Compound, Symmetry, Functional, Result
Al1 Cu1 Mo2 O8, "P-1, #2", r2SCAN, density 2.86 g/cm³; energy above competing phases 44 meV/atom; cohesive energy 5.57 eV/atom
C1 La2 N2 O2, "P-3m1, #164", r2SCAN, density 4.99 g/cm³; energy above competing phases -67 meV/atom; cohesive energy 6.72 eV/atom
La7PmBi7IO32, P1, r2SCAN, density 7.53 g/cm³; energy above competing phases 45 meV/atom
LaAc2GaN3, P21, PBEsol, density 8.60 g/cm³; energy above competing phases 10 meV/atom; states at Fermi level 0.06 per eV per atom
Au1 Ca2 N1, "Cmcm, #63", r2SCAN+rVV10, density 6.24 g/cm³; energy above competing phases -36 meV/atom; cohesive energy 4.19 eV/atom; states at Fermi level 0.08 per eV per atom
ordered Ga0.5Al0.5As, "P63mc, #186", r2SCAN+rVV10, density 4.53 g/cm³; energy above competing phases 6 meV/atom; cohesive energy 3.74 eV/atom
Hf15 O32 Os1, "P1, #1", r2SCAN, density 10.20 g/cm³; energy above competing phases 37 meV/atom; cohesive energy 7.64 eV/atom
Bi1 I1 Mg2, "I-42d, #122", r2SCAN+rVV10, density 4.35 g/cm³; energy above competing phases 154 meV/atom; cohesive energy 2.39 eV/atom